compound; symmetry; case; theory; remark; result
non-crystalline In–Ga–Zn oxide with [In]:[Ga]:[Zn] = 2:1:3; -; "Ga atom (neighbours O at 1.82, 1.82, 1.87 and 1.91 Å; nearest metal Ga at 2.89 Å; 2.25 Å from the defect) at interstitial H (charge +1; as a hydroxyl; nearest metals Ga at 2.2 Å, Zn at 2.4 Å, Zn at 2.6 Å, Ga at 2.9 Å and In at 2.9 Å)"; LAK ΔSCF on r²SCAN geometries; "not checked against measurements; a learned potential made the glass; without the cell's charged background, about 0.2 eV higher per unit of positive charge"; ΔBE(Ga 2p) relative to the Ga mean in the defect-free film 0.35 eV
As on Ga's site with added H near the interface of Al2O3 on cation-terminated In0.5Ga0.5As(001); -; 9.3 Å into the In0.5Ga0.5As from interface 2, the lower cation-terminated (001) face of In0.5Ga0.5As against Al2O3; HISS; "one site in one model; the passivant doesn't stay bonded at the defect; not checked against measurements"; "binding energy of H relative to a free H atom (positive if bound), charge state +1 before and after binding 2.19 eV; binding energy relative to an isolated H atom (positive if bound) with the Fermi level at the valence band maximum of In0.5Ga0.5As 1.91 eV; energy cost of removing the bound H as a free atom with EF at mid-gap of In0.5Ga0.5As 2.19 eV; H binding energy Eb (free-atom reference, positive if bound, EF at the In0.5Ga0.5As CBM) 1.97 eV"
reaction Mo((CH3)3CN)2(N(CH3)2)2* → Mo((CH3)3CN)2(N(CH3)2)* + N(CH3)2* on Si-terminated tetragonal MoSi2(112) precovered with 4.8 CH3 per nm²; -; 1.65 nm² cell; rev-vdW-DF2; "the surface itself rearranges; the layer rearranges into a higher form than its reference, and a lower one may exist"; "TS Mo···N distance (bond cleavage) 3.21 Å; ν‡ (magnitude of the imaginary frequency, fixed slab) 52 cm^-1; net Bader charge on the adsorbate in the activated complex -0.88 e; ZPE difference between transition state and initial state 0.15 eV"
RuCl4* + B* → RuCl3* + BCl* over Ru(0001) at an B precoverage of 23.6 per nm²; -; 1.02 nm² cell; r²SCAN+rVV10//rev-vdW-DF2; "the same calculation in rev-vdW-DF2 missed its lab check on clean surfaces' barriers; the surface itself rearranges; a bond is so stretched that an adsorbate may be little more than its pieces; an adsorbed state may be short-lived; the layer has a lower arrangement that the search missed; the barrier may be far too high, as the path may not begin at the reactant's lowest pose; the search may have missed a lower arrangement of the layer; the barrier may be far too high, as the top wasn't joined to the reactant; the barrier may be too low, as DFT didn't follow the whole path; no saddle, as the path falls straight to the products"; peak energy of the proposed reaction pathway with respect to the separately adsorbed reactants 0.83 eV
hexagonal La2O3; -; C at the La position (C_La), net spin 0 μB at charge +1 and 1 μB at charge 0; HSE; one charge is never the lowest (negative U); "configuration-coordinate difference ΔQ between the q = +1 and q = 0 equilibrium geometries 3.48 amu^½ Å; largest atomic displacement between the +1 and 0 charge states 0.19 Å"
fluorite CaF2; -; Ti_i diffusion, path: the lowest for long-range travel, charge +2; HSE; "the supercell may bias an open shell's anisotropy; not checked against measurements"; "lowest eigenvalue of the saddle-point elastic dipole tensor relative to the orientation-averaged ground state (positive for lattice expansion) 0.8 eV; intermediate principal value of the saddle-point elastic dipole tensor relative to the orientation-averaged ground state (positive = expansive) 6.8 eV; highest principal value of the activation elastic dipole tensor (saddle point minus orientation-averaged ground state, positive for expansion) 14.8 eV"
gas-phase dissociative ionization e⁻ + ZnCl2(OMe2) → ZnCl2 + Me2O⁺ + 2 e⁻; -; -; CCSD(T)//ωB97X-D3(BJ); not checked against measurements; reaction threshold energy from thermochemistry at 0 K 10.74 eV
bare Al(111); -; ordered monolayer of the thiol C8H18S (R-SH → RS* + ½ H2, R = octyl), 4.84 molecules per nm², 1 per cell; optB88-vdW on rev-vdW-DF2 geometries; "not checked against measurements; a thicker slab binds a little more weakly"; reaction energy per molecule relative to the uncoated surface and gas-phase molecules (negative = favorable) -2.05 eV
OSG network (SiCOH) of composition Si22C22O33H66 with as many CH3 groups as silicon atoms; -; reaction Si-O + CH3OH → Si-OCH3 + H-O of one molecule with one Si-O bond, at one 1.63 Å bond picked for a low transition state, with the attacked Si bonded to 3 O and 1 C, and the leaving O to 2 Si at an angle of 132° to the bond, at the transition state; r²SCAN+rVV10; "the glass is a bond-switching model; the highest of 2 saddles"; "ν_imag (rest of the glass frozen) 261 cm^-1; d(Si–O) between the attacked and leaving atoms 1.82 Å; Si–O_mol distance at the attacked Si 1.87 Å; interatomic distance between the reacting molecule's O and the migrating H 1.51 Å; separation between the departing oxygen and the hydrogen being transferred 1.04 Å"
amorphous indium-gallium oxide (2:1 In:Ga); -; "O atom (bonded to 2 In and 1 Ga; 3.38 Å from the defect) at interstitial H (charge +1; as a hydroxyl; nearest metals Ga at 2.4 Å, In at 2.6 Å, Ga at 2.8 Å, Ga at 2.9 Å and In at 3.0 Å)"; r²SCAN; "not checked against measurements; a learned potential made the glass; without the cell's charged background, about 0.2 eV higher per unit of positive charge; with the core hole its sign may differ"; "initial-state oxygen 1s core-electron binding energy minus its mean value in the film without defects 0.13 eV; defect-induced initial-state shift in the O 1s binding energy of the same atom 0.08 eV"
Br-doped InGaZnO4 (R3m, 2.78% of O sites substituted, 1.4×10²¹ cm⁻³); -; crystal with Ga and Zn in separate layers, periodic array of neutral dopants, site beside 1 Ga and 3 Zn, at the undoped r2SCAN lattice, site symmetry m, no spin-orbit coupling; TASK on r²SCAN geometries; not checked against measurements; "doped-to-undoped band velocity ratio at the Fermi surface, corrected for supercell band folding 1.01; Fermi-surface spectral weight of the unfolded band 96 %; bromine admixture in the band at the Fermi energy 1.0 %; host band weight on the substitution site before doping (at the Fermi surface) 1.1 %"
the transition state in the aqueous cleavage of the Ge-H bond of Ge(GeH3)3-H (a cluster model of germanium) by water (helped by NH3); -; "3 further explicit waters, etchant at 1 mol/L, direct path with no adduct; at this point: Ge-O forms, Ge-H breaks and H transfer"; B3LYP-D4/C-PCM; -; "germanium–hydrogen separation along the bond to the leaving group 2.010 Å; unsigned wavenumber of the imaginary mode 1217 cm^-1; Ge-O distance (forming bond) 1.999 Å; ∠(forming bond, bond to LG) 176 deg"
NiSi2; Fm-3m; Sb on Ni's site, rich limits set by the pure elements or spontaneous vacancies, ignoring other compounds; PBEsol on r²SCAN geometries; not checked against measurements; "Sb impurity formation energy in the Ni-rich limit, referenced to bulk Sb 5.58 eV; Sb impurity formation energy in the Si-rich limit, referenced to bulk Sb 4.22 eV"
Si2CN4; Aea2; Cd at the C position (Cd_C); DD-RSH-CAM; -; "zero-phonon line for electron capture in charge state +1 4.70 eV; lattice relaxation energy for electron capture by the +1 charge state 2.11 eV; PL band maximum ħω_max for radiative capture of a CBM electron in charge state +1 2.59 eV; PL FWHM (300 K, electron capture, initial charge +1) 0.88 eV"
interstitial Co in amorphous TiSi2O6; -; charge +1, Fermi level at mid-gap, mean over cells' lowest sites; r²SCAN; "not checked against measurements; a learned potential made the glass; charge or spin leaves the guest in some cells; the glass settled further in some cells"; "solution energy referenced to bulk Co 0.55 eV; solution energy relative to an isolated Co atom -4.08 eV"
non-crystalline In–Ga–Zn oxide with [In]:[Ga]:[Zn] = 5:1:3; -; "In atom (neighbours O at 2.04, 2.09, 2.10, 2.15 and 2.15 Å; nearest metal In at 3.08 Å; 2.69 Å from the defect) at an O vacancy with one H 2.3 Å away (charge 0; as H on metal; the missing O was bonded to 3 In and 1 Zn; the metals nearest to the vacant site are In at 1.9 Å, In at 2.0 Å, In at 2.7 Å, Zn at 2.7 Å and In at 3.4 Å)"; LAK on r²SCAN geometries; "a learned potential made the glass; the structure isn't a minimum in HSE06; this form is never the stable one in HSE06"; "site-projected s spin magnetisation (PAW sphere) -0.002 electrons; p component of the local spin magnetization in the PAW sphere -0.002 electrons; d-projected spin population within the atomic PAW sphere 0.001 electrons"
amorphous InGaZnO4 with 6.9 OH per nm²; -; band of the antisymmetric Si-H stretch of SiH2 bonded to two O (one mode per cell) at the reacting site after the step O-SiH3* + H2O → O-SiH2(OH)* + H2 (earlier: SiH3(NiPr2) binds at O-H and loses NiPr2 as HNiPr2), 1.2 nm² cell; rev-vdW-DF2; "one small patch, and a learned potential made the glass; the product may have lower forms"; mean length of the bonds involved in the stretch 1.507 Å
ordered Hf0.5Zr0.5O2; Pc; complex formed by C at the O position and Sr at the Hf position (C_O–Sr_Hf), polar orthorhombic phase, Hf and Zr in alternate (001) planes, charge -1, spin 1/2, on the O site with 2 Hf and 1 Zr at a mean 2.11 Å, about C1 symmetry, nucleus: O with 2 Hf at 2.16 to 2.46 Å and 2 Zr at 2.18 to 2.19 Å, 2.65 Å from the atom with the most spin; DD-PBE0 on HSE06 geometries; -; "¹⁷O Fermi contact term -14.1 MHz; anisotropic ¹⁷O hyperfine coupling constant b (A∥ = a + 2b) -4.43 MHz; ¹⁷O nuclear quadrupole coupling e²Qq/h 1.19 MHz; Voronoi spin population of the atom 0.030 electrons"
GaP; -; Pd at the Ga position (Pd_Ga); DD-RSH-CAM; -; "shortest Pd–P bond length, q = +1 2.29 Å; palladium displacement from the lattice site in the +1 charge state 0.23 Å; shortest Pd–P bond length, q = 0 2.33 Å; palladium displacement from the lattice site in the 0 charge state 0.12 Å; shortest Pd–P bond length, q = -1 2.32 Å; palladium displacement from the lattice site in the -1 charge state 0.16 Å"
amorphous indium-zinc oxide (5:1 In:Zn); -; "Zn atom (bonded to 4 O; 3.61 Å from the defect) at interstitial H (charge -1; as H on metal; nearest metals In at 1.7 Å, In at 1.8 Å, In at 2.7 Å, Zn at 3.4 Å and Zn at 3.6 Å)"; r²SCAN; "not checked against measurements; a learned potential made the glass; usually not the lowest form at this charge; without the cell's charged background, about 0.2 eV higher per unit of positive charge; with the core hole its sign may differ"; "initial-state zinc 1s core-electron binding energy minus its mean value in the film without defects 0.15 eV; defect-induced initial-state shift in the Zn 1s binding energy of the same atom 0.12 eV"
SiClF(ads) → SiF(ads) + Cl(ads) on HfSi(210) (Si termination, b < c < a setting); -; -; harmonic transition-state theory on optB88-vdW//rev-vdW-DF2; the same calculation in rev-vdW-DF2 missed its lab check on barriers; "log10(kf/s⁻¹) at 200 °C 11.1; log10(kf/s⁻¹) at 300 °C 11.4; log10(kf/s⁻¹) at 400 °C 11.6; lg(k_rev/s⁻¹) at 300 °C, site-normalised, unit coverages 9.7"
H2Se/monoclinic HfO2(-111) adsorption system, bare surface; -; coverage 0.76 per nm², intact; RPBE-D3//r²SCAN+rVV10; "not checked against measurements; at best metastable, as a reacted form is lower in r2SCAN+rVV10"; adsorption energy (negative if bound) -0.53 eV
W(110)-(2×1) with 0.5 ML of O in threefold hollow sites; -; "Cl atom (in Cl3Hf; bonded to Hf, and to W of the surface) of reacted HfCl4 (split into Cl3Hf (on O and W) and Cl (on W)), coverage 0.88 per nm²"; r²SCAN ΔSCF on r²SCAN+rVV10 geometries; "its lab check passed, but had no case like this; other products may be lower"; binding energy of the Cl 2p3/2 photoemission line (zero at the Fermi level, calibrated using one measured line) 199.02 eV
Er-doped polar orthorhombic Hf0.5Zr0.5O2 (Pca2₁) with Er on 6.25% of cation sites and charge-compensating vacancies on 1.56% of O sites; -; clamped to the polar phase's (111) plane at +2% biaxial strain, in its own lowest orientation, one quasi-random Hf15Zr15Er2O63 cell; HSE06 on r²SCAN+rVV10 geometries; "not checked against measurements; 4f levels left out"; "ΔE_HOMO relative to the polar Pca2_1 film, aligned at the anions 0.00 eV; conduction-band-minimum shift from the polar Pca21 film's value, anion-aligned 0.00 eV"
first intermediate species in the mechanism by which NH2O⁻ splits the Ge–Si linkage of GeH2(OH)–SiH3 (a molecular cluster model of SiGe) in water; -; "3 further explicit waters, etchant at 1 mol/L, associative path; at this point: adduct"; ωB97M-V/SMD//B3LYP-D4; -; "Ge-Si WBO (bond to leaving group) 0.96; IAO charge on the central Ge atom 0.66 e; intrinsic atomic orbital (IAO) charge of the departing silicon 0.38 e"
interstitial H near the interface of GeO2 on Ge(001); -; 0.3 Å into the amorphous GeO2 from interface 2, bonded to 1 O at charge +1, bonded to 1 Ge at charge -1; HSE; "one site in one model; its rebonding leaves an atom further out short of a bond"; "net spin magnetic moment in charge state 0 1 μB; shortest interatomic distance from the H atom to a bonded neighbour, Ge, charge state 0 1.519 Å; partial charge of the hydrogen atom from intrinsic atomic orbitals, charge state 0 -0.01 e; Hirshfeld spin moment of the Ge atom carrying the most spin, charge state 0 0.41 μB"
a shorted capacitor of polar (Pca21) Hf0.5Zr0.5O2 (001) between Mo(110) electrodes; -; 8 cation planes thick, ordered alloy, bcc Mo strained to fit the film, abrupt single-domain model, polarization counted from cubic fluorite, with Ru in place of the metal of the electrode's first plane at its top interface; TASK on r²SCAN+rVV10 geometries; "not checked against measurements; an electrode reconstructed; such voltages were far off in lab checks, mostly with the wrong sign"; Vbi at D = 0 (top electron barrier minus bottom) 0.63 V
MoS2; P6_3/mmc; 2H polytype, in shear on (0001) along [2-1-10], other stresses relaxed; r²SCAN+rVV10; -; "τ_true at shear strain γ = 8.8% 0.61 GPa; τ_true at shear strain γ = 10.5% 0.51 GPa"
GaN(10-10), with one F on each top Ga and one H on each top N; -; "etch step *Ga + *NH2 + HF(g) → *Ga-F + NH3(g) (HF turning NH2 into NH3; once the site has reacted with 1 HF), 0.99 nm² cell"; rev-vdW-DF2//r²SCAN+rVV10; "not checked against measurements; a higher saddle may lie on the way; the saddle covers only a later part of the step"; "forward barrier from the adsorbed state 1.12 eV; E(TS) − E(separated reactants) 0.57 eV"
zinc blende GaN with P on 4.17% of the anion sites; -; stress-free, Ga48P2N46 cell; r²SCAN+rVV10; -; volume per cation site 23.21 Å^3
bilayer of PtSSe (S-Pt-Se from the bottom) on GaS sliding from AbbA BcA to AbbA CaB stacking; -; sites lettered from the bottom, anions in capitals, strained to a common lattice; rev-vdW-DF2; "not checked against measurements; sensitive to the choice of valence shells"; "interlayer binding energy (in AbbA BcA stacking) 18.08 meV/Å²; sliding energy barrier out of the AbbA BcA stacking 21.41 meV per unit cell; sliding barrier per area (out of AbbA BcA stacking) 1.893 meV/Å²; interlayer slip barrier from AbbA CaB stacking 16.79 meV per unit cell; peak interlayer shear stress (out of AbbA BcA stacking) 453 MPa"
non-crystalline In–Ga–Zn oxide with [In]:[Ga]:[Zn] = 4:1:1; -; "O atom (bonded to 3 In and 1 Ga; 3.10 Å from the defect) at an O vacancy holding one H (charge +1; as H on metal; the missing O was bonded to 3 In and 1 Zn; nearest metals In at 2.2 Å, In at 2.3 Å, Zn at 2.5 Å, In at 2.6 Å and Ga at 3.3 Å)"; LAK on r²SCAN geometries; "such values missed their lab check; a learned potential made the glass"; ¹⁷O C_Q 2.88 MHz